formula; symmetry; theory; remark; computed energy gap [eV]; experiment
rhombohedral Br3Cl3KTa; No. 160; DFT-HSE06; -; 2.91; -
tetragonal Sc-Mo compound Sc5Mo2; No. 139; DFT-r2SCAN; -; 0.00; -
triclinic C14H22N8O12; No. 2; DFT-HSE06; -; 4.20; -
Bi3O4Cl; C2/c; DFT-HSE06; -; 3.61; optical gap = 2.79 eV (powder, indirect)
GdYAg2Se4; Cmm2; DFT-HSE06; -; 1.83; -
Na2CeUSe4; P2/m; r2SCAN+rVV10; -; 0.44; -
monoclinic thallium terbium erbium selenide (Tl3TbEr2Se6); No. 12; DFT-HSE06; 4f levels left out; 1.67; -
triclinic sodium silver palladium chloride (Na2AgPdCl6); No. 1; DFT-r2SCAN; -; 0.16; -
rhombohedral cesium promethium bismuth sulfide (Cs4Pm3BiS8); No. 166; DFT-HSE06; 4f levels left out; 2.89; -
hexagonal Lu-Ir compound Lu5Ir3; No. 193; DFT-r2SCAN; -; 0.00; -
orthorhombic Ce2GeN5Zr; No. 36; DFT-HSE06; -; 0.38; -
triclinic yttrium zirconium oxide (YZr5O12); No. 1; DFT-HSE06; -; 2.20; -
tetragonal Na10SSe4; No. 87; DFT-HSE06; -; 3.13; -
orthorhombic lanthanum gallium selenide (La3GaSe2); No. 71; r2SCAN+rVV10; -; 0.00; -
monoclinic O9P2Pb2V; No. 14; DFT-HSE06; -; 3.90; -
Dy3CuGeSe7; P63; DFT-HSE06; 4f levels left out; 2.04; -